Computed values

Q: What does ωB97M-V/C-PCM//B3LYP-D4 give for Si–Ge bond cleavage in SiH(GeH3)(OH)-GeH3 (a cluster model of SiGe) by NH2O⁻ in aqueous solution (extra explicit waters: 3, etchant: 1 M, mechanism: associative) (remark: this method missed its lab check)?
A: The relative Gibbs energy of the post-reaction complex (25 °C, separated reactants as zero) is -93.5 kJ mol⁻¹.

Q: What does LC-ωPBE-D3(BJ)/SMD//B3LYP-D4 give for H3PO4-induced In–O bond scission in In(OH)2(H2O)-OSi(OH)3 (a cluster representing indium silicate) in water (3 additional explicit H₂O, etchant at 1 mol L⁻¹, path starting with binding of the new group at the metal center) (remark: this method missed its lab check; includes the metal's uptake of water; the metal may hold too few waters; forms with a further bridge, which can be much lower, were left out)?
A: The relative Gibbs energy of the post-reaction complex (25 °C, separated reactants as zero) is -71.3 kJ mol⁻¹.

Q: What does PBE0-D3(BJ)/SMD//B3LYP-D4 give for the hydrolysis of the Si–O bond of Si(CH3)2(OH)-OH (a low-k organosilicate cluster model) in aqueous solution (associative pathway in pure water, 3 extra explicit H2O) (remark: this method missed its lab check)?
A: The relative Gibbs energy of the post-reaction complex (25 °C, separated reactants as zero) is 8.4 kJ mol⁻¹.

Q: What does r2SCAN-D4/SMD//B3LYP-D4 give for the breaking of the germanium–germanium bond in GeH(OH)2-GeH3 (a molecular model of germanium) by the OH⁻ anion with the N(CH3)4⁺ cation in water (explicit solvation by 3 extra waters, 1 molar etchant in preassociated form, associative channel) (remark: this method missed its lab check)?
A: The relative Gibbs energy of the post-reaction complex (25 °C, separated reactants as zero) is -5.3 kJ mol⁻¹.

Task: estimate the ωB97M-V/SMD//B3LYP-D4 result for the aqueous cleavage of the Ga-O bond of Ga(OH)2(H2O)-OZn(OH)(H2O)2 (a cluster model of an oxide of In, Ga, Zn or Sn, such as IGZO or ITO) by HF with H3O⁺ (3 further explicit waters, etchant at 1 mol/L, its parts already together, a path on which the metal first binds the new group) (remark: this method missed its lab check; a structure keeps a stray imaginary mode; includes the metal's uptake of water; the metal may hold too few waters; forms with a further bridge, which can be much lower, were left out).
Answer: relative Gibbs energy of the post-reaction complex (25 °C, separated reactants as zero) -99.0 kJ mol⁻¹

Task: estimate the ωB97M-V/SMD//B3LYP-D4 result for the aqueous cleavage of the Ga-O bond of GaCl2(H2O)-OGa(OH)2(H2O) (a cluster model of Ga2O3) by HF2⁻ (3 further explicit waters, etchant at 1 mol/L, a path on which the metal first binds the new group) (remark: this method missed its lab check; includes the metal's uptake of water; the metal may hold too few waters; forms with a further bridge, which can be much lower, were left out).
Answer: relative Gibbs energy of the post-reaction complex (25 °C, separated reactants as zero) -13.7 kJ mol⁻¹

Task: estimate the ωB97M-V/C-PCM//B3LYP-D4 result for the cleavage of the Si–O bond by H3PO4 in water for the Si(OH)3-OSiH3 cluster model of SiO2 (1 explicit waters beyond the reactants, c(etchant) = 1 mol/L, associative) (remark: this method missed its lab check).
Answer: relative Gibbs energy of the post-reaction complex (25 °C, separated reactants as zero) 34.5 kJ mol⁻¹

Q: What does ωB97M-V/SMD//B3LYP-D4 give for the HF-assisted hydrolysis of the Si–F bond in Si(OH)2F-F in aqueous solution (extra explicit waters: 3, etchant: 1 M, mechanism: associative) (remark: this method missed its lab check)?
A: The relative Gibbs energy of the post-reaction complex (25 °C, separated reactants as zero) is 33.4 kJ mol⁻¹.